Calculated properties

Within r2SCAN+rVV10, the reaction Ru(PhEt)(Et-chd·H)* + H2 → Ru(Et-chd·H)(H2)* + PhEt (with further changes of bonds) on amorphous Al2O3 with 7.2 OH per nm², carrying the product of O-H* + Ru(PhEt)(Et-chd) → O-Ru(PhEt)(Et-chd·H)* (1.11 nm² cell) (remark: not checked against measurements; one patch of a glass that a learned potential made; other bonds change too; the slab has a lower form) is found to have a reaction energy including product desorption, relative to the separated reactants of 0.01 eV. gaseous SnFBr (name: bromofluorotin) was studied in ωB97X-D3(BJ), where its d(Sn–F) equals 1.938 Å, its d(Sn–Br) equals 2.488 Å and its Br-Sn-F bond angle equals 97 °. initially bare Si0.5Ge0.5(100), with buckled dimers (p(2×2)), after adsorbing 1.6 HF per nm² (surface unit cell of 1.23 nm²) was studied in r2SCAN+rVV10 (remark: one random arrangement of the alloy), where its avg. Bader partial charge prior to modification, surface Si binding 1 added F equals 0.11 e, its mean atoms-in-molecules (AIM) Bader charge after the modification for surface Si having 1 added F in its coordination shell equals 1.10 e, its average bond length d_avg of unbroken back bonds to Ge and Si (pre-modification, surface Si that bonds to 1 added F) equals 2.385 Å and its average length of intact back bonds to Ge and Si after modification, for surface Si bonded to 1 added F equals 2.436 Å. An O atom (bonded to 1 In, 1 Ga and 1 Zn; 3.84 Å from the defect) at an O vacancy (charge 0; the missing O was bonded to 2 In and 1 Ga; nearest metals In at 1.7 Å, In at 1.8 Å, Ga at 2.2 Å, Ga at 2.9 Å and In at 3.4 Å) in low-density a-InGaZnO4 (ρ = 5.24 g/cm³) was studied in LAK on r2SCAN geometries (remark: such values missed their lab check; a learned potential made the glass), where its NQCC C_Q for ¹⁷O equals 5.36 MHz. gas-phase dissociative attachment (e + SiH3(OH) → OH⁻ + SiH3) was studied in PBE0-D3(BJ)//ωB97X-D3(BJ) (remark: not checked against measurements), where its thermochemical onset at 0 K equals 3.43 eV. wz-ZnO with a cation-site Sr concentration of 16.7% (zero stress, single Zn40Sr8O48 SQS, monodomain state) was studied in r2SCAN meta-GGA (remark: not checked against measurements), where its C11 equals 167 GPa, its C12 equals 108 GPa, its C13 equals 96 GPa, its C33 equals 163 GPa and its C44 equals 32 GPa. Within r2SCAN+rVV10, one Na atom on suspended single-layer 1H-WSe2 with one O substituting for Se on the upper side (landing site when arriving from above) (remark: this method missed its lab check) is found to have an out-of-plane position relative to the sheet centre plane of 3.17 Å. Mg_ad on free-standing ML h-BN was studied in rev-vdW-DF2 (remark: not checked against measurements), where its binding energy of the free neutral atom to the sheet (positive if bound) equals 0.15 eV. anion dissociation (IrOF2⁻ → IrOF⁻ + F, gas phase) was studied in ωB97M-V//ωB97X-D3(BJ) (remark: not checked against measurements), where its fragmentation energy at 0 K equals 3.76 eV. Within scalar-relativistic MP2, an isolated neutral F–Ne atom pair (lowest-lying state found, measured from the free-atom dissociation limit) (remark: not checked against measurements) is found to have a pair interaction energy at an interatomic distance of 1.3 Å of 6.117 eV, a pair interaction energy at an interatomic distance of 1.4 Å of 3.866 eV, a pair interaction energy at an interatomic distance of 1.5 Å of 2.450 eV, a pair interaction energy at an interatomic distance of 1.6 Å of 1.552 eV, a pair interaction energy at an interatomic distance of 1.8 Å of 0.613 eV and a pair interaction energy at an interatomic distance of 2 Å of 0.233 eV. Within scalar-relativistic LDA, an isolated neutral H–Ge atom pair (lowest-lying state found, measured from the free-atom dissociation limit) (remark: not checked against measurements) is found to have a pair interaction energy at an interatomic distance of 0.05 Å of 6269.0 eV, a pair interaction energy at an interatomic distance of 0.07 Å of 3936.7 eV, a pair interaction energy at an interatomic distance of 0.1 Å of 2314.4 eV, a pair interaction energy at an interatomic distance of 0.125 Å of 1620.9 eV, a pair interaction energy at an interatomic distance of 0.15 Å of 1186.9 eV and a pair interaction energy at an interatomic distance of 0.2 Å of 685.4 eV. anatase-type TiO2 containing 1 oxygen vacancy and 1 Ti-site Mg for every 12 formula units (most stable of the configurations tested, unstressed, P1 space group, axes in the ideal anatase setting with a ≤ b) was studied in DFT-LDA (remark: the same calculation in PBEsol on the r2SCAN+rVV10 structure missed its lab check), where its ε∞ along a equals 6.21, its ion-clamped dielectric constant along b equals 5.79 and its optical dielectric constant along the c axis equals 5.70.